First-principles data

r2SCAN meta-GGA predicts that WFe2P12 [Pbcn] has a W 5d PDOS at EF (states/eV/W atom) of 0.24, a Fe 3d PDOS at EF (states/eV/Fe atom) of 0.050 and a P 3p PDOS at EF (states/eV/P atom) of 0.014.

r2SCAN meta-GGA predicts that HfZr3Rh2 [P4mm] has a Hf 5d PDOS at EF (states/eV/Hf atom) of 0.57, a Zr 4d PDOS at EF (states/eV/Zr atom) of 0.60 and a Rh 4d PDOS at EF (states/eV/Rh atom) of 0.57.

r2SCAN meta-GGA predicts that Ca2La3Ge3 [P63/mcm] has a Ca 3d PDOS at EF (states/eV/Ca atom) of 0.050, a La 5d PDOS at EF (states/eV/La atom) of 0.14, a La 4f PDOS at EF (states/eV/La atom) of 0.018, a Ge 4s PDOS at EF (states/eV/Ge atom) of 0.001 and a Ge 4p PDOS at EF (states/eV/Ge atom) of 0.079.

r2SCAN meta-GGA predicts that Gd3BiRh4O14 [R-3m] has a Gd 5d PDOS at EF (states/eV/Gd atom) of 0.031, a Gd 4f PDOS at EF (states/eV/Gd atom) of 0.007, a Bi 6s PDOS at EF (states/eV/Bi atom) of 0.21, a Bi 6p PDOS at EF (states/eV/Bi atom) of 0.020, a Rh 4d PDOS at EF (states/eV/Rh atom) of 0.55 and an O 2p PDOS at EF (states/eV/O atom) of 0.13.

r2SCAN meta-GGA gives Fe2Pt5Al [Pbam] a Fe 3d PDOS at EF (states/eV/Fe atom) of 0.80, a Pt 5d PDOS at EF (states/eV/Pt atom) of 0.23 and an Al 3p PDOS at EF (states/eV/Al atom) of 0.13.

r2SCAN meta-GGA predicts that Hf2Zr4In3C3 [C2/c] has a Hf 5d PDOS at EF (states/eV/Hf atom) of 0.37, a Zr 4d PDOS at EF (states/eV/Zr atom) of 0.39, an In 5s PDOS at EF (states/eV/In atom) of 0.030, an In 5p PDOS at EF (states/eV/In atom) of 0.11 and a C 2p PDOS at EF (states/eV/C atom) of 0.028.

r2SCAN meta-GGA gives Ti2NbPt [P42/mmc] a Ti 3d PDOS at EF (states/eV/Ti atom) of 0.76, a Nb 4d PDOS at EF (states/eV/Nb atom) of 0.51 and a Pt 5d PDOS at EF (states/eV/Pt atom) of 0.22.

r2SCAN meta-GGA gives La7Pt5 [C2/m] a La 5d PDOS at EF (states/eV/La atom) of 0.87, a La 4f PDOS at EF (states/eV/La atom) of 0.099 and a Pt 5d PDOS at EF (states/eV/Pt atom) of 0.078.

r2SCAN meta-GGA predicts that CuZn8 [I4/mmm] has a Cu 3d PDOS at EF (states/eV/Cu atom) of 0.099 and a Zn 3d PDOS at EF (states/eV/Zn atom) of 0.010.

r2SCAN meta-GGA predicts that TaV2WMo5 [Cmc21] has a Ta 5d PDOS at EF (states/eV/Ta atom) of 0.36, a V 3d PDOS at EF (states/eV/V atom) of 0.60, a W 5d PDOS at EF (states/eV/W atom) of 0.29 and a Mo 4d PDOS at EF (states/eV/Mo atom) of 0.35.

r2SCAN meta-GGA gives IrWO6 [P21/c] an Ir 5d PDOS at EF (states/eV/Ir atom) of 0.44, a W 5d PDOS at EF (states/eV/W atom) of 0.036 and an O 2p PDOS at EF (states/eV/O atom) of 0.12.

r2SCAN meta-GGA predicts that SrNi4Ga8 [I4/mmm] has a Sr 4d PDOS at EF (states/eV/Sr atom) of 0.33, a Ni 3d PDOS at EF (states/eV/Ni atom) of 0.50, a Ga 4s PDOS at EF (states/eV/Ga atom) of 0.043 and a Ga 4p PDOS at EF (states/eV/Ga atom) of 0.17.